{"compound": "Ti2GeO3", "space_group": "C2", "method": "r2SCAN+U", "heat of formation [eV per atom]": -2.47}